Computed values

Mn replacing Ni at the (101) twin boundary in NiSi with the MnP structure (Ni substitutional site, 1.7 Å off the boundary plane, 1 solute/1.01 nm²) was studied in r²SCAN (remark: not checked against measurements), where its ΔE_seg from a substitutional site in bulk NiSi (negative = attractive) equals 0.20 eV.

Al substituting for Si at the coincidence interface of Pnma NiSi(010) with two sheets of graphene (substituting on the most compressed Si site, one solute atom per 1.13 nm², matched at 4:21 surface cells, rotated by 12.6°, graphene strained by 2.4% and 1%) was studied in r2SCAN+rVV10 (remark: not checked against measurements; an idealized interface, with no sites tried inside the graphene), where its ΔE_seg from a substitutional site in bulk NiSi (negative = attractive) equals 0.08 eV.

Within GGA-PBEsol, Al substituting for Si at the coincidence interface of Pnma NiSi(010) with Ta-terminated WC-type TaN(0001) (one solute atom per 1.42 nm², matched at 5:19 surface cells, rotated by 7.4°, TaN strained by 3.5% and -3%) (remark: not checked against measurements; an idealized interface, with no sites tried inside the TaN) is found to have an impurity segregation energy at the most favourable site with respect to a substitutional lattice site in bulk NiSi (negative = exothermic) of -0.12 eV.